Simulation summary

LiRuF6 (R-3, rhombohedral) by r2SCAN meta-GGA -> average Bader charge of Li 0.93 e, average Bader charge of Ru 2.57 e, average Bader charge of F -0.58 e
KTl2Cl3 (Immm, orthorhombic) by r2SCAN+rVV10 -> average Bader charge of K 0.85 e, average Bader charge of Tl 0.72 e, average Bader charge of Cl -0.77 e